{"formula": "Cs2Ba3(P2O7)2", "sg": "P212121", "case": "on the r2SCAN structure", "xc": "LC-ωPBE", "calculated smallest direct gap [eV]": 12.14}
{"formula": "α-rhodium(III) oxide", "case": "single point on the r2SCAN geometry", "xc": "G0W0 from HSE06", "calculated smallest direct gap [eV]": 2.71, "experiment": "Rh2O3 (III, Pbca): band gap 1.2 eV"}
{"formula": "chalcopyrite zinc tin arsenide", "xc": "HSE06", "calculated smallest direct gap [eV]": 0.71, "experiment": "band gap 0.73 eV (chalcopyrite, 300 K)"}
{"formula": "Cs2P2Se6Sn", "sg": "P21/c, monoclinic", "xc": "HSEsol", "calculated smallest direct gap [eV]": 2.75, "experiment": "band gap 2.06 eV (monoclinic)"}